Calculations on H3PO4-mediated Si–N bond cleavage in the Si(NH2)3-NH2 cluster model of SiN_x in water (2 further explicit waters, etchant at 1 mol/L, an alternative to the lowest path found, associative path) with PBE0-D3(BJ)/SMD//B3LYP-D4 (remark: this method missed its lab check; ωB97M-V's Si-N barriers are far below those from measured etch rates) yield an overall free-energy barrier ΔG‡ (25 °C, largest climb from the reactants or any earlier minimum) of 54.0 kJ mol⁻¹.
With rev-vdW-DF2//r2SCAN+rVV10, we obtain for Hf(NEtMe)4 adsorbed on α-cristobalite SiO2(101) with 4.9 F per nm² (coverage 0.61 per nm², intact) (remark: not checked against measurements) an E_slab+ads − E_slab − E_ads,free of -0.63 eV.
Calculations on an O vacancy with added F near the interface of monoclinic HfO2(001) on amorphous SiO2 (0.2 Å into the monoclinic HfO2 from interface 1) with HSE06 (remark: one site in one model; the defect moves or rebonds away from this site; this method missed its lab check) yield an isotropic Si-29 hyperfine coupling constant of the atom with the largest spin density, charge state 0 of -1240.9 MHz.
Calculations on the band of the up-and-down vibration of H bonded to three Ir (one mode per cell) at the reacting site after the step SiHMe3 → SiMe3* + H* on clean (111) surface of iridium (1.0 nm² cell) with rev-vdW-DF2 (remark: such values missed their lab check in r2SCAN+rVV10; the product may have lower forms) yield an ω_harm of 1156 cm-1.
With PBEsol at r2SCAN's lattice, we obtain for the Hf_Al-O_N complex in AlN (charge 0, Cs symmetry, atom: the defect's O, with 3 Al and 1 Hf as neighbours) an Einstein frequency along the stiffest axis (all other atoms fixed) of 678 cm-1.
Calculations on an In atom (bonded to 5 O; 3.84 Å from the defect) at an O vacancy (charge 0; the missing O was bonded to 2 In, 1 Ga and 1 Zn; nearest metals In at 1.4 Å, Ga at 1.7 Å, In at 2.5 Å, Zn at 2.6 Å and In at 3.5 Å) in amorphous InGaZnO_x (In/Ga/Zn molar ratio 10/1/1) with r2SCAN (remark: such values missed their lab check, which had only other elements; a learned potential made the glass) yield a ¹¹⁵In quadrupole coupling C_Q (eQV_zz/h) of 158 MHz and a quadrupolar asymmetry parameter η_Q of 0.81.
Calculations on the amorphous phase of Ni54Al36N10 (melt-quenched, begun with parallel moments) with PBEsol (remark: a learned potential made the glass) yield a shortest N–N nearest-neighbor distance of 2.68 angstrom, a shortest N–Al distance of 1.80 angstrom, a shortest N–Ni distance of 1.80 angstrom, a shortest Al–Al nearest-neighbor distance of 2.53 angstrom, a shortest Al–Ni distance of 2.24 angstrom and a shortest Ni–Ni nearest-neighbor distance of 2.28 angstrom.
With r2SCAN, we obtain for the recoil ejection of H from the surface of Ge(100)-(2×1), with one OH and one H on each dimer, and every OH on the same side of the row (kick along the outward normal to the H atom, which has 1 H-Ge bond to the surface and lies 0.66 Å below the highest atom, 1.28 nm² cell at 0 K) (remark: on a coarse k-mesh that may miss the band edges) a calculated initial band gap of the slab (before the kick) of 1.43 eV.
Calculations on a Cl atom (bonded to 3 Cu of the surface) of the adsorbed product of the step TaCl5 → TaCl4* + Cl* on clean (111) surface of copper (coverage 1.14 per nm²) with RPBE ΔSCF on r2SCAN+rVV10 geometries (remark: its lab check passed, but had no case like this; the product may have lower forms) yield a Cl 2p3/2 core-level binding energy relative to E_F (calibrated against one experimental peak) of 198.35 eV.
Calculations on the aqueous reaction CH3C(O)OOH + SiH(NH2)2(SiH3) → CH3COOH + SiH(NH2)2(OSiH3) (undissociated molecules at 1 mol/L in pure water, no explicit solvent) with DLPNO-CCSD(T)/CBS//B3LYP-D4 plus ωB97M-V/SMD solvation (remark: checked against only a few measurements) yield a Gibbs free energy change for the reaction at 25 °C of -554.4 kJ mol⁻¹.
With r2SCAN, we obtain for α-In2Se3-prototype monolayer AlGaSe2Te (top to bottom Se-Ga-Te-Al-Se) (the polar form is the one with its fourfold metal below, in the reversed form with its fourfold metal above, on the polar form's lattice) (remark: not checked against measurements; the polar form is unstable) an E_VBM − E_vac (top side) of -4.416 eV and a conduction band minimum relative to the top vacuum level of -4.034 eV.
Calculations on GaAs (F-43m) with Zr on 6.25% of the Ga sites (1.4×10²¹ cm⁻³) (periodic array of neutral dopants, at the undoped r2SCAN lattice, no spin-orbit coupling) with r2SCAN (remark: not checked against measurements) yield a VBM energy of the doped crystal relative to the pristine VBM, after alignment at the host cores of -0.213 eV, an unfolded spectral weight of the valence band maximum of 89 %, an atom-projected weight of Zr at the valence band edge E_V of 5.6 %, a minority-minus-majority spin splitting of the valence band maximum (VBM) of 0.019 eV, a conduction-band shift ΔE_c relative to the undoped crystal, aligned at the host cores of 0.135 eV and a spectral weight P_Km(k) of the conduction band edge state of 86 %.
Calculations on the Ta_Hf-N_i complex in monoclinic HfO2 in P21/c (charge +1, spin 1/2, about C1 symmetry, nucleus: O with 3 Hf at 2.05 to 2.08 Å, 3.16 Å from the atom with the most spin) with PBEsol on HSE06 geometries (remark: this charge is never the stable one) yield an a_iso(¹⁷O) of -10.0 MHz, an axial component of the ¹⁷O hyperfine tensor, (A∥ − A_iso)/2 of -8.35 MHz, an e²qQ/h for ¹⁷O of -0.88 MHz and an integrated spin magnetization in the atom's Voronoi volume of 0.050 electrons.
Calculations on an In DB (neighbors: 2 As, 1 O) near the HfO2/InAs(001) interface (In-terminated InAs) (0.3 Å into the InAs from interface 1, the upper cation-terminated (001) face of InAs against HfO2, total charge 0, reaction: among the atoms of In• + HF, a step that breaks As-In and F-H and forms As-H) with LC-ωPBE + transition-state theory with a kT/h prefactor (remark: one path at one site in one model; a more direct path may be much lower; not checked against measurements) yield a log10 of the ZPE-corrected reverse rate constant in s⁻¹ at 125 °C of 1.5 and a log10 of the ZPE-corrected reverse rate constant in s⁻¹ at 400 °C of 6.4.
Calculations on gaseous Al(OAc) (name: (acetato)aluminium) with binary-encounter-Bethe (BEB) theory on G0W0 levels//ωB97X-D3(BJ) (remark: not checked against measurements) yield an incident electron energy at maximum ionization cross section of 76 eV.
With HISS, we obtain for fluorine substituting for oxygen in amorphous indium zinc oxide with In:Zn = 1:3 (at an O site originally bonded to Zn at 1.97 Å, Zn at 1.99 Å, Zn at 2.06 Å, In at 2.22 Å) (remark: a learned potential made the glass; not checked against measurements; one site in one model) a Fermi level, counted upwards from the conduction band minimum, at which the ion takes two electrons and parts into a neutral O vacancy and a distant ion (charge +1) of 0.76 eV.